We ran LDA on a neutral O vacancy (next to 1 Ga and 2 Ge) in alpha-Ga4GeO8 in C2/m (26-atom cell, from the pure elements) (remark: doubtful: it includes the strain energy of another functional's geometry) and found that its defect formation energy is 4.65 eV. When a neutral W vacancy in Al5W in P6322 (48-atom cell, W-rich) is calculated with PBEsol (remark: doubtful: it includes the strain energy of another functional's geometry), the defect formation energy is 2.66 eV. When a neutral C vacancy (next to 6 Ta) in AlCHfTa in P-3m1 (32-atom cell, from the pure elements) is calculated with r2SCAN, the defect formation energy is 3.10 eV. When a neutral Cl vacancy in novgorodovaite (CaCH2O3Cl) (32-atom cell, from the pure elements) is calculated with PBE+D3 (remark: doubtful: it includes the strain energy of another functional's geometry), the defect formation energy is 4.10 eV. When a neutral O vacancy (next to 1 Ge) in GeHfO8TiZr in I-4 (24-atom cell, from the pure elements) is calculated with PBE (remark: doubtful: it includes the strain energy of another functional's geometry), the defect formation energy is 3.50 eV. We ran MACE-MPA-0 (machine-learned potential) on a neutral vacancy (site 2 of 2) in 4H-Ag in P63/mmc (36-atom cell, from the pure elements) and found that its defect formation energy is 0.77 eV. We ran PBE+D3 on a neutral Te vacancy in BaGaLi3Te4 in P-43m (36-atom cell, from the pure elements) (remark: doubtful: it includes the strain energy of another functional's geometry) and found that its defect formation energy is 0.63 eV. When a neutral O vacancy (site 2 of 4) in ordered TiGe0.5Si0.5O4 in C2 (24-atom cell, from the pure elements) is calculated with r2SCAN, the defect formation energy is 5.74 eV. When a neutral Zn vacancy in OZn in I4/mmm (under -0.8% of biaxial strain in the (001) plane, 32-atom cell, Zn-rich) is calculated with PW91 (remark: doubtful: it includes the strain energy of another functional's geometry), the defect formation energy is 4.23 eV. We ran MACE-MPA-0 (machine-learned potential) on a neutral O vacancy in NaInO2 in R-3m (28-atom cell, from the pure elements) and found that its defect formation energy is 4.87 eV. We ran SevenNet-0 (machine-learned potential) on a neutral Ba interstitial in Ba2HfO4 in I4/mmm (35-atom cell, from the pure elements) and found that its defect formation energy is 3.71 eV. We ran PBE on the neutral H interstitial in ordered Ge0.5Si0.5O2 in Cmmm (24-atom cell, from the pure elements) and found that its defect formation energy is 2.80 eV. We ran LAK on a neutral Sb vacancy in Al3As2Sb in Imm2 (30-atom cell, from the pure elements) (remark: doubtful: it includes the strain energy of another functional's geometry) and found that its defect formation energy is 3.25 eV. When the neutral O interstitial in CGaMo2 MAX phase (32-atom cell, from the pure elements) is calculated with PBE (remark: doubtful: it includes the strain energy of another functional's geometry), the defect formation energy is -0.11 eV. When a neutral Y vacancy in Cl3PY2 in P4/mmm (24-atom cell, from the pure elements) is calculated with PBEsol, the defect formation energy is 5.44 eV. We ran AM05 on a neutral Ba vacancy (site 2 of 2) in Ba2O9SrTi3 in P4mm (30-atom cell, from the pure elements) (remark: doubtful: it includes the strain energy of another functional's geometry) and found that its defect formation energy is 9.07 eV. When a neutral N vacancy in layered hexagonal AlN (48-atom cell, Al-rich) is calculated with PBE, the defect formation energy is 2.85 eV. When a neutral Mo vacancy (site 2 of 2) in WMo3C4 in Pmm2 (32-atom cell, from the pure elements) is calculated with MACE-MPA-0 (machine-learned potential), the defect formation energy is 4.28 eV. We ran PET-MAD-S 1.6 (machine-learned potential) on a neutral F interstitial in beta-InCl in Cmcm (24-atom cell, Cl-rich) and found that its defect formation energy is -3.05 eV. We ran r2SCAN on a neutral Se vacancy in BiClSe in Pnma (24-atom cell, from the pure elements) (remark: doubtful: it includes the strain energy of another functional's geometry) and found that its defect formation energy is 1.55 eV. When a neutral Ge vacancy (site 4 of 9) in ordered Ge0.75Si0.25 in P3m1 (36-atom cell, Ge-rich) is calculated with PBEsol (remark: doubtful: it includes the strain energy of another functional's geometry), the defect formation energy is 2.50 eV. We ran PBE on a neutral N vacancy (next to 2 In and 4 Sc) in ordered Sc0.8In0.2N in C2/m (30-atom cell, from the pure elements) and found that its defect formation energy is 2.14 eV. When a neutral Sb vacancy (site 2 of 2) in a sheet of GeSb2Se4 (28-atom cell, from the pure elements) is calculated with rev-vdW-DF2, the defect formation energy is 1.52 eV. When neutral Cu on the Sn site (site 4 of 6) in AuCuSn2 in P3m1 (36-atom cell, from the pure elements) is calculated with r2SCAN (remark: doubtful), the defect formation energy is 1.13 eV. We ran RPBE on a neutral Si vacancy in SiC7 in P-42m (under -1% of biaxial strain in the (001) plane, 32-atom cell, C-rich) (remark: doubtful: it includes the strain energy of another functional's geometry) and found that its defect formation energy is 7.20 eV. We ran PBEsol on a neutral W vacancy in a sheet of WS2 (36-atom cell, W-rich) and found that its defect formation energy is 7.08 eV. When a neutral Sc vacancy in N2ScTa in P63/mmc (32-atom cell, from the pure elements) is calculated with PBE, the defect formation energy is 4.58 eV. When a neutral Zr vacancy in ZrTiO4 in I-4m2 (30-atom cell, from the pure elements) is calculated with MACE-MPA-0 (machine-learned potential), the defect formation energy is 14.84 eV. We ran PBE on a neutral In vacancy in GaInO4Zn in R3m (28-atom cell, from the pure elements) (remark: doubtful: it includes the strain energy of another functional's geometry) and found that its defect formation energy is 8.33 eV. When a neutral Si interstitial in Ti2IrPdSi4 in Pm (32-atom cell, from the pure elements) is calculated with PBE, the defect formation energy is 1.34 eV. We ran PBE on a neutral Bi vacancy in Bi2O2S in I4/mmm (25-atom cell, from the pure elements) (remark: doubtful: it includes the strain energy of another functional's geometry) and found that its defect formation energy is 4.62 eV. We ran LDA on neutral C on the B site (next to 5 B and 1 C) in rhombohedral B13C2 (30-atom cell, C-rich) (remark: doubtful: it includes the strain energy of another functional's geometry) and found that its defect formation energy is 0.16 eV.